Simulation summary

At the PET-OMat-S (machine-learned potential) level, the (11-20) surface of La2PAs (space group R-3m) (8.5 Å film) shows a surface energy γ of 1.04 J m⁻².

According to HSE06 hybrid DFT, the Ca2MgSe3 (100) surface (space group Immm) (4.0 Å thick film) has a surface energy γ of 0.59 J m⁻².

According to r2SCAN meta-GGA, the Ta10Nb3 (010) surface (space group P-1) (10.8 Å thick film) has a surface energy γ of 2.85 J m⁻².

At the HSE06 hybrid DFT level, the AcOBr (100) surface (space group P4/nmm) (10.7 Å thick film) shows a surface energy γ of 0.65 J m⁻².

At the BEEF-vdW level, the AuAgSn2 (010) surface (space group P21/m) (6.5 Å thick film) (remark: doubtful: it includes the strain energy of another functional's geometry) shows a surface energy γ of 0.50 J m⁻².

According to r2SCAN meta-GGA, the Ca3Al2Si2 (010) surface (space group Immm) (4.5 Å thick film) has a surface energy γ of 0.91 J m⁻².

According to DFT (PBEsol), the CuGe2As3 (010) surface (space group Imm2) (11.8 Å thick film) has a surface energy γ of 0.71 J m⁻².

At the r2SCAN meta-GGA level, the V2Au (001) surface (space group C2/m) (17.7 Å thick film) shows a surface energy γ of 1.68 J m⁻².

According to DFT (PBEsol), the RbBa2TaO5 (100) surface (space group Immm) (6.1 Å thick film) has a surface energy γ of 0.79 J m⁻².

At the r2SCAN+rVV10 level, the Y4RhNi (110) surface (space group C2/c) (12.4 Å thick film) shows a surface energy γ of 1.19 J m⁻².

At the HSE06 hybrid DFT level, the HgBi2 (10-10) surface (space group P-3m1) (7.8 Å thick film) (remark: doubtful: it includes the strain energy of another functional's geometry) shows a surface energy γ of 0.37 J m⁻².

At the HSE06 hybrid DFT level, the (110) surface of Ru4IrNiAl4 (space group P4mm) (8.3 Å film) (remark: doubtful: it includes the strain energy of another functional's geometry) shows a surface energy γ of 2.42 J m⁻².

According to PET-OMat-S (machine-learned potential), the Ca3Ag2Zn (100) surface (space group Cmmm) (10.2 Å thick film) has a surface energy γ of 0.49 J m⁻².

At the DFT-LDA level, the Ti3VC2Sb2 (11-20) surface (space group P3m1) (6.4 Å thick film) (remark: doubtful: it includes the strain energy of another functional's geometry) shows a surface energy γ of 2.10 J m⁻².

At the PET-OMat-S+D3(BJ) (machine-learned potential) level, the Cs2AgAuCl2Br4 (100) surface (space group I4/mmm) (11.3 Å thick film) shows a surface energy γ of 0.21 J m⁻².

According to DFT (PBEsol), the Ti5Mn4Cu (101) surface (space group P4/mmm) (11.6 Å thick film) has a surface energy γ of 2.59 J m⁻².